Simulation summary

DFT-HSE06 run on β-gallia, iridium substituting for gallium (Ir_Ga), charge +1, spin 1/2, on the Ga site with 6 O at a mean 2.00 Å, about Cs symmetry, nucleus: Ga with 4 O at 1.82 to 1.91 Å, 3.36 Å from the atom with the most spin (remark: the isotropic part lacks core polarization) finished: Fermi contact term for ⁶⁹Ga = 30.8 MHz, Ga-69 dipolar hyperfine constant A_dip (A∥ = A_iso + 2A_dip) = 3.13 MHz
PBEsol on HSE06 geometries run on wurtzite gallium(III) nitride (P6_3mc, hexagonal), iron–arsenic defect pair (Fe_Ga–As_N), charge -1, spin 2, about C1 symmetry, nucleus: Ga with 4 N at 1.91 to 1.96 Å, 3.15 Å from the atom with the most spin, mean of 2 alike (remark: the isotropic part lacks core polarization) finished: Fermi contact term for ⁶⁹Ga = 20.1 MHz, Ga-69 dipolar hyperfine constant A_dip (A∥ = A_iso + 2A_dip) = 0.98 MHz